compound; symmetry; theory; result
Al3Ag2NiZrSc2; Amm2; r2SCAN meta-GGA; "minimum nickel–aluminum bond distance d_min 2.52 Å; minimum silver–aluminum bond distance d_min 2.68 Å; minimum scandium–nickel bond distance d_min 2.69 Å; minimum zirconium–nickel bond distance d_min 2.69 Å"
WSb3P6O24; R3; r2SCAN+U; "minimum phosphorus–oxygen bond distance d_min 1.50 Å; minimum tungsten–oxygen bond distance d_min 1.89 Å; minimum antimony–oxygen bond distance d_min 1.95 Å"
CsRb2AsBr6; P21/c; r2SCAN+rVV10; "minimum arsenic–bromine bond distance d_min 2.65 Å; minimum rubidium–bromine bond distance d_min 3.34 Å; minimum cesium–bromine bond distance d_min 3.47 Å"
Ce3Si2S8I; C2/c; r2SCAN meta-GGA; "minimum silicon–sulfur bond distance d_min 2.11 Å; minimum cerium–sulfur bond distance d_min 2.92 Å; minimum cerium–iodine bond distance d_min 3.30 Å"
TlPb2YCl8; P2/m; r2SCAN+rVV10; "minimum yttrium–chlorine bond distance d_min 2.63 Å; minimum lead–chlorine bond distance d_min 2.80 Å; minimum thallium–chlorine bond distance d_min 3.07 Å"
Al8Mn4Ca; I4/mmm; r2SCAN meta-GGA; "minimum manganese–aluminum bond distance d_min 2.59 Å; minimum calcium–aluminum bond distance d_min 3.06 Å"
strontium magnesium fluoride; P2_1/c; r2SCAN meta-GGA; "minimum magnesium–fluorine bond distance d_min 1.95 Å; minimum strontium–fluorine bond distance d_min 2.39 Å"
AlCo2B2; P4/mbm; r2SCAN meta-GGA; "minimum B–B interatomic distance 1.79 Å; minimum cobalt–boron bond distance d_min 2.15 Å; minimum aluminum–boron bond distance d_min 2.31 Å"
C18H16O5S; P-1; r2SCAN+rVV10; "minimum carbon–hydrogen bond distance d_min 1.08 Å; minimum carbon–oxygen bond distance d_min 1.21 Å; minimum C–C interatomic distance 1.38 Å; minimum oxygen–sulfur bond distance d_min 1.50 Å"
InRh4Mg5; P4/mmm; r2SCAN meta-GGA; "minimum magnesium–rhodium bond distance d_min 2.64 Å; minimum magnesium–indium bond distance d_min 3.10 Å"
C11H11NO6; P-1; r2SCAN+rVV10; "minimum hydrogen–oxygen bond distance d_min 0.99 Å; minimum hydrogen–nitrogen bond distance d_min 1.03 Å; minimum carbon–hydrogen bond distance d_min 1.08 Å; minimum carbon–oxygen bond distance d_min 1.22 Å; minimum C–C interatomic distance 1.38 Å"
Ru3Hf3Ge2Si; P-62m; r2SCAN meta-GGA; "minimum ruthenium–silicon bond distance d_min 2.45 Å; minimum ruthenium–germanium bond distance d_min 2.60 Å; minimum hafnium–germanium bond distance d_min 2.74 Å"